Simulation summary

When Te_P at the In core of the 30° Shockley partial dislocation in InP (indium phosphide) (F-43m) (Burgers vector 1/6⟨112⟩, line along ⟨110⟩, glide plane (111), core structure: glide set, with its core atoms paired along the line, one defect per 16.7 Å of line) is calculated with r²SCAN, the distance from Te to its nearest atom (in the bulk, charge +1) is 2.86 Å and the Löwdin charge of Te (in the bulk, charge +1) is 0.07 e. We ran r²SCAN on Te_Sb at the Al core of the 30° Shockley partial dislocation in AlSb (aluminum antimonide) (F-43m) (Burgers vector 1/6⟨112⟩, line along ⟨110⟩, glide plane (111), core structure: glide set, with its core atoms paired along the line, one defect per 17.5 Å of line) and found that its distance from Te to its nearest atom (in the bulk, charge +1) is 2.77 Å and its Löwdin charge of Te (in the bulk, charge +1) is 0.12 e.